COS [R3m] by HSE06+D3 => calculated lowest direct band-gap energy E_dir 6.374 eV